Computed values

Task: estimate the PBE0-D3(BJ)//ωB97X-D3(BJ) result for the reaction TaOCl$_2$(g) + e⁻ → TaOCl⁺(g) + Cl⁻(g) + e⁻ (remark: not checked against measurements).
Answer: minimum energy thermochemically required for the reaction at 0 K 9.63 eV